First-principles data

compound, symmetry, case, method, remark, result
hydrolytic cleavage of the Si–H bond in SiH(SiH3)2-H (a cluster representing silicon) in liquid water, -, "4 additional explicit water molecules, pure water, associative mechanism", r2SCAN-D4/SMD//B3LYP-D4, "this method missed its lab check; in ωB97M-V/SMD it lies below a neighboring minimum, so is no barrier from that side", "Gibbs energy of the first transition state relative to the separated reactants (Si-O forms and 2 H transfers, 25 °C) 100.3 kJ/mol"
gaseous ZnI, -, -, PBE0-D3(BJ), -, dipole moment 2.27 D; HOMO energy -6.36 eV; theoretical HOMO-LUMO gap 2.77 eV; zero-point energy 1.3 kJ/mol; standard entropy at 298 K 264 J/(mol K); harmonic wavenumber of the strongest infrared band 217 cm-1
4H-silicon carbide, P63mc, "Ag interstitial, total magnetization (μB): 1 for q = 0, 0 for q = -1, metastable minimum for q = -1", HSE06 hybrid DFT, one charge is never the lowest (negative U); such values missed their lab check, emission width at 0 K (hole capture at charge -1) 0.38 eV
hydroxylated α-Al2O3(0001) slab with 15.3 bridging OH per nm² of surface, -, "ordered monolayer of the silanetriol C6H8O3Si (O-H* + R-Si(OH)3 → O-Si(OH)2R* + H2O, R = phenyl)", rev-vdW-DF2, this kind of calculation missed its lab check; the silanes aren't cross-linked, packing density with the lowest energy per molecule (out of 3.41 and 5.11) 3.41 molecules/nm²
cyclo[CH(CH2CH3)CH2CH2CH2CH2CH2] adsorbed on Ru(10-15), -, -, r2SCAN+rVV10//rev-vdW-DF2, the same calculation in rev-vdW-DF2 missed its lab check, adsorption energy (negative if bound) -1.48 eV; formation energy (against CH4(g) and H2(g)) 4.22 eV
the reaction SiH2N(CH3)2* → N(CH3)2* + SiH2* on Si-terminated hexagonal MoSi2(10-11), -, -, harmonic transition-state theory on r2SCAN+rVV10//rev-vdW-DF2, the same calculation in rev-vdW-DF2 missed its lab check on barriers; further bonds break past the saddle, "log10 of the backward rate constant in s⁻¹ (300 °C, per site at unit coverages) 7.7"
Cl at the asymmetric 52.2° grain boundary (3 -4 0)/(2 -11 10) (Σ75) in bcc Mo, -, "lowest arrangement found, 2.69 solute atoms per nm²", DFT (PBEsol), not checked against measurements; the solute changed the boundary's structure, segregation energy from its most stable site in bulk Mo (negative if bound) (mean per solute atom) -2.72 eV
otherwise H-passivated Si(001)-2×1 surface, -, "reaction SiH3CH3(g) → SiH2CH3* + H* (dissociative adsorption; SiH2CH3 goes to the Ge atom and H to the Si atom) at the two atoms of one dimer (bare Si and bare Ge), 2.36 nm² surface cell", transition-state theory on rev-vdW-DF2//r2SCAN+rVV10, r2SCAN+rVV10 missed its lab check on barriers, "log10 of the rate of crossing the barrier in s⁻¹ (from the gas at 1 Torr, per free site, 400 °C) 1.7; log10 of the rate of crossing the barrier in s⁻¹ (from the gas at 1 Torr, per free site, 600 °C) 1.8; log10 of the rate of crossing the barrier in s⁻¹ (from the gas at 1 Torr, per free site, 800 °C) 1.8; log10 of the rate of crossing the barrier in s⁻¹ (from the gas at 1 Torr, per free site, 1000 °C) 1.9; log10 of the rate constant of crossing the barrier in s⁻¹ (from the adsorbed state, 400 °C) 8.9; log10 of the rate constant of crossing the barrier in s⁻¹ (from the adsorbed state, 600 °C) 9.6"
free-standing (010) slab of polar orthorhombic (Pca21) ZrO2 with 6 cation layers, -, "top and bottom surfaces each with 2 adsorbed H2O per 27 Å² cell, polar direction c", one-shot HSE06 on r2SCAN+rVV10 orbitals and geometries, this method missed its lab check; sensitive to the arrangement of H; the k-mesh can miss a band edge, "ionisation energy (from the bulk band edge, mean of both faces) 7.95 eV"
aqueous cleavage of the Si-N bond of Si(OSi(OH)3)(OH)2-NHSiH3 (a cluster model of nitride with silica on it) by water (helped by H3PO4), -, "3 additional explicit water molecules, 1 M etchant, associative mechanism", B3LYP-D4/C-PCM, this method missed its lab check; ωB97M-V's Si-N barriers are far below those from measured etch rates, Gibbs energy rise at 25 °C (between the two points that set ωB97M-V's barrier) 21.7 kJ/mol
non-crystalline In–Ga–Zn oxide with [In]:[Ga]:[Zn] = 4:2:3, -, "O atom (neighbours Ga at 1.84 Å (which has 4 O), Zn at 1.87 Å (4 O), In at 2.09 Å (6 O)), sample 2, generated by quenching, no defect introduced, smeared by 1 eV, energy axis anchored to the peak position measured for ZnO", r2SCAN with a full core hole, such values missed their lab check; a learned potential made the glass, onset of the O K-edge absorption (where the cross-section reaches 0.25 Mb) 532.19 eV; centroid of the O K-edge absorption (over 528 to 548 eV) 538.60 eV; peak energy of the O K-edge absorption (1st of 2 peaks) 534.3 eV; peak energy of the O K-edge absorption (2nd of 2 peaks) 535.9 eV
"cleavage of chlorine from surface-bound SiBr2Cl, with SiBr2 and Cl both staying adsorbed, on NbSi2(10-12) terminated by silicon", -, -, r2SCAN+rVV10//rev-vdW-DF2, the same calculation in rev-vdW-DF2 missed its lab check, activation barrier from the adsorbed reactant 0.23 eV
the reaction Ir(acac)3(g) + 9 (CH3)2NNH2(g) → Ir(s) + 9 CH3NCH2(g) + 9 HCN(g) + 6 CO(g) + 39/2 H2(g), -, acac: acetylacetonate, optB88-vdW//rev-vdW-DF2, "this method missed its lab check, putting depositions too far uphill", electronic reaction energy 24.02 eV; reaction free energy with each gas at 1 bar (200 °C) -5.04 eV; reaction free energy with each gas at 1 bar (300 °C) -9.89 eV; reaction free energy with each gas at 1 bar (400 °C) -14.78 eV
hydrogenated amorphous silicon carbide (SiC:H) with 42% H (modelled as Si40C44H60), -, "reaction Si-H + HCl → Si-Cl + H2 of one molecule with one Si-H bond, at one 1.48 Å bond picked as typical, with the attacked Si bonded to H at 1.48, C at 1.92, C at 1.93 and C at 2.03 Å, and the leaving H to 1 Si", r2SCAN on r2SCAN+rVV10 geometries, the same calculation in r2SCAN+rVV10 missed its lab check on reaction energies; the glass is a bond-switching model, "reaction energy (from the free gas and the empty glass, with the by-product removed to the gas, negative if favourable) 0.07 eV"
sinoite (disilicon dinitride oxide), -, La replacing Si, HSE06 hybrid DFT, the carriers may be the host's own; less sure for a partly filled d or f shell; the host's gap may be too narrow; not checked against measurements, transition level above valence band (0/-1) 1.90 eV; transition level below conduction band (0/-1) 4.70 eV; transition level above valence band (-1/-3) 6.13 eV; transition level below conduction band (-1/-3) 0.47 eV
wurtzite-structure Al0.67Sc0.33N with 12.5% cation-site occupancy by titanium and 4.17% charge-compensating metal-site vacancies, -, "fully relaxed, single Al24Sc16Ti6N48 SQS", r2SCAN+rVV10, -, mean Born effective charge of N (perpendicular to c) -2.87 e; mean Born effective charge of N (along c) -3.13 e
Si-Si bond scission by OH⁻(aq) across the SiH-Si dimer of the H-passivated Si9 cage cut from Si(100) to model silicon, -, "3 additional explicit water molecules, 1 M etchant, associative mechanism", LC-ωPBE-D3(BJ)/SMD//B3LYP-D4, this method missed its lab check, "Gibbs energy of the reactant complex relative to the separated reactants (25 °C) 31.8 kJ/mol; Gibbs energy of the first transition state relative to the separated reactants (Si-O forms, 25 °C) 56.5 kJ/mol; Gibbs energy of the first intermediate relative to the separated reactants (adduct, 25 °C) 46.4 kJ/mol; Gibbs energy of the second transition state relative to the separated reactants (Si-Si breaks, 25 °C) 62.4 kJ/mol; Gibbs energy of the second intermediate relative to the separated reactants (with the bond broken and a new group on the center, 25 °C) 28.2 kJ/mol; Gibbs energy of the third transition state relative to the separated reactants (H transfer, 25 °C) 33.6 kJ/mol"
gaseous V(OiPr)2, -, name: diisopropoxovanadium, ωB97M-V//ωB97X-D3(BJ), -, change in the cation's energy on relaxing from the neutral's geometry -0.24 eV; change in the anion's energy on relaxing from the neutral's geometry -0.03 eV
gas-phase reaction AsCl2(SH) → AsCl2 + SH, -, -, PBE0-D3(BJ), not checked against measurements, bond dissociation enthalpy at 298 K 245.1 kJ/mol; reaction entropy at 298 K and 1 bar 142 J/(mol K)
transition state of nitrogen in-diffusion at the (111) surface of rhodium, -, "the most weakly bound atom of an adsorbed layer of 10.6 N atoms/nm² (6 per cell), with the others left on the surface, between its most stable site up to 2.15 Å deep and that 2.15 to 4.3 Å deep", rev-vdW-DF2, -, height of N above the clean surface's top atoms -2.00 Å; distance from N to the nearest Rh 1.78 Å; distance from N to the nearest other N of the layer 4.00 Å; Bader charge of N -0.69 e
a-Si3N4 with 4.3 NH2/nm² and 4.3 NH/nm², -, "reaction N-H* + Hf(MeCp)2Me2 → N-Hf(MeCp)2Me* + CH4 (Hf(MeCp)2Me2 = dimethylbis(methylcyclopentadienyl)hafnium) at a full inhibitor layer of acetylacetone (enol) (bound by Hacac + NH2* → C5H7O2* + NH3; 3.4 per nm²), surface cell area 1.16 nm², p = 10 Pa", transition-state theory on ωB97M-V//r2SCAN+rVV10, "not checked against measurements; from a constrained structure, not a true saddle; its edge-sharing tetrahedra may be unusually reactive; one patch of a glass that a learned potential made; the slab has a lower form; with estimated vibrations", log10 of the rate constant of the reaction from the adsorbed state in s⁻¹ (250 °C) -71.4
SrTiO3 (amorphous), -, "reaction Sr-O + H2O → Sr-OH + H-O of one molecule with one Sr-O bond, at a representative 2.59 Å Sr–O bond, with the attacked Sr coordinated by 7 O, and the leaving O by 1 Ti and 3 Sr at 89°, 97° and 110° to that bond", r2SCAN on r2SCAN+rVV10 geometries, "barely checked against measurements; a learned potential made the glass; other bonds change too; probably about 0.2 eV too low, to judge by coupled cluster on molecules; the search is unsure in glasses with a metal; the attacked bond doesn't fully break", transition-state energy (relative to the free gas and the empty glass) 0.36 eV; activation barrier (from the molecule's lowest state beside the bond) 0.27 eV
gas-phase reaction Ta(NMe2)5 + H2 → TaH(NMe2)4 + HNMe2, -, -, PBE0-D3(BJ), not checked against measurements, reaction enthalpy at 298 K 48.2 kJ/mol; reaction entropy at 298 K and 1 bar 77 J/(mol K)
HZO, Pc, "Ga replacing Hf, total magnetization (μB): 2 for q = +1, 1 for q = 0, metastable minimum for q = 0", DD-r2SCAN + one-dimensional multiphonon theory with HSE06 coupling, "the same atoms are lower as another defect; the host also self-traps holes; from an extrapolated curve; such values missed their lab check badly, and real capture can be far faster", direct multiphonon capture cross-section at 300 K (hole capture at charge 0) 5e-15 cm²